According to LDA, Ni$_{4}$Co$_{2}$MoMn (P4/mmm, #123) (1 + 1 superlattice) has a net magnetic moment μ of 0.54 μB per atom.
At the r2SCAN level, PtAg$_{2}$ (P$\bar{3}$m1, #164) shows an enthalpy of formation of -0.06 eV atom⁻¹.
According to SCAN, ordered Hg$_{0.75}$Zn$_{0.25}$S$_{0.5}$Te$_{0.5}$ (P3m1, #156) has an enthalpy of formation of -0.24 eV atom⁻¹.
According to LDA, Hf2Zr2C (P4/mmm) (1 + 1 superlattice) has an average DOS within approximately ±0.4 eV of the Fermi level of 1.033 states/eV per atom.